[harmonic transition-state theory on rev-vdW-DF2] O3* → O2* + O* step on an Ru(10-15) slab with 2.4 Me-amd per nm² already adsorbed, 1.69 nm² cell, Me-amd: N,N'-dimethylacetamidinate (remark: this method missed its lab check on clean surfaces' barriers; an adsorbed state may be short-lived; it may split as it lands; no saddle, as the path falls straight to the products; may be too fast, as any rise to the separated fragments isn't counted; a reactant or product has no intact minimum): log10 of the reverse rate constant in s⁻¹ at 300 °C, per site at unit coverages = -13.7
[harmonic transition-state theory on rev-vdW-DF2] the reaction Co(tmeda)Cl* + AlH3Cl* → CoH(tmeda)Cl* + AlH2Cl* on Al/Co-terminated CoAl(110), tmeda: tetramethylethylenediamine (remark: this method missed its lab check on barriers; the program warned about an electronic state; only an estimate, as no saddle converged): log10 of the reverse rate constant in s⁻¹ at 300 °C, per site at unit coverages = 4.8
[harmonic transition-state theory on r²SCAN+rVV10//rev-vdW-DF2] dissociation of adsorbed Si2H6 into SiH3SiH2* and H* on Rh(111) bearing 1.3 hexafluoroacetylacetonate per nm², 1.57 nm² cell, hfac: hexafluoroacetylacetonate (remark: the same calculation in rev-vdW-DF2 missed its lab check on clean surfaces' barriers; no saddle was found on the path; the slab's lower magnetic state isn't used; further bonds break past the saddle): log10 of the reverse rate constant in s⁻¹ at 300 °C, per site at unit coverages = -16.6, log10 of the unblocked reaction probability per gas-surface encounter at 300 °C (no blocking by the layer) = -0.4
[harmonic transition-state theory on RPBE//rev-vdW-DF2] reaction HfCp2(NH)* → HfCp(NH)* + (Cp)* on Hf/N-terminated HfN(100): log10 of the reverse rate constant in s⁻¹ at 300 °C, per site at unit coverages = 8.1